DFT results

DFT (r2SCAN) gives orthorhombic ordered Ta0.5Nb0.5TiO4 (space group No. 47) a mean interatomic distance between titanium and its 6 nearest neighbouring atoms of 2.002 Å. DFT (PBEsol) gives monoclinic ordered Ba0.5Sr0.5TiO3 (space group No. 8) a mean interatomic distance between titanium and its 6 nearest neighbouring atoms of 1.972 Å. DFT (PBE) gives HfTiSn2S8 (space group C2/m) a mean interatomic distance between titanium and its 6 nearest neighbouring atoms of 2.471 Å and a mean interatomic distance between hafnium and its 6 nearest neighbouring atoms of 2.566 Å. DFT (PBE) predicts that orthorhombic Ti3GeO8 (space group No. 71) has a mean interatomic distance between titanium and its 6 nearest neighbouring atoms of 1.973 Å. DFT (PBEsol) predicts that HfTi2SiO8 (space group Pm) has a mean interatomic distance between titanium and its 6 nearest neighbouring atoms of 1.958 Å. r²SCAN+D3(BJ) predicts that W2TiMoSe8 (space group Pmm2) has a mean interatomic distance between titanium and its 6 nearest neighbouring atoms of 2.548 Å. DFT (PBE) gives monoclinic SnTiHf2O8 (space group No. 3) a mean interatomic distance between titanium and its 6 nearest neighbouring atoms of 2.000 Å and a mean interatomic distance between tin and its 6 nearest neighbouring atoms of 2.084 Å. DFT (r2SCAN) predicts that HfTaTi2O8 (space group C2/m) has a mean interatomic distance between titanium and its 6 nearest neighbouring atoms of 2.010 Å.